{"formula": "InGaZnO4 in the amorphous phase", "case": "O atom (bonded to 2 In and 1 Ga; 3.83 Å from the defect) at an O vacancy holding one H (charge -1; as H on metal; the missing O was bonded to 3 In; nearest metals In at 1.9 Å, In at 2.0 Å, In at 2.2 Å, Zn at 3.0 Å and In at 3.1 Å)", "xc": "DFT (r2SCAN)", "remark": "not checked against measurements; a learned potential made the glass; it may ionize in a larger cell; metals trap two of the electrons, and in HSE06 such forms are almost never as stable as charge +1; without the cell's charged background, about 0.2 eV higher per unit of positive charge; with the core hole its sign may differ", "ΔE_B(O 1s, initial state) with respect to the pristine-film O average [eV]": 0.28, "initial-state chemical shift of the O 1s XPS binding energy from the same atom's defect-free value [eV]": 0.09}